{"formula": "F on O's site in amorphous In-Ga oxide (In:Ga = 2:1)", "case": "mean over 5 sites with 2 In + 1 Ga around the defect's anion", "xc": "HSE06 hybrid DFT", "remark": "a learned potential made the glass; not checked against measurements; a lower hop is often missed; one hop doesn't show how mobile it is; the sites that gave a value needn't be typical", "lowest single-hop barrier (charge +1, F moves to another place) [eV]": 1.94}
{"formula": "interstitial H in non-crystalline In-Y oxide of metal ratio In:Y = 5:1", "case": "site-averaged", "xc": "HISS", "remark": "a learned potential made the glass; not checked against measurements", "lowest single-hop barrier (charge +1, the proton moves to another O) [eV]": 0.72}
{"formula": "F on O's site in amorphous In-Ga oxide (In:Ga = 1:1)", "case": "mean over 6 sites with 1 In + 1 Ga around the defect's anion", "xc": "HSE06 hybrid DFT", "remark": "a learned potential made the glass; not checked against measurements; a lower hop is often missed; one hop doesn't show how mobile it is", "lowest single-hop barrier (charge +1, F moves to another place) [eV]": 1.53}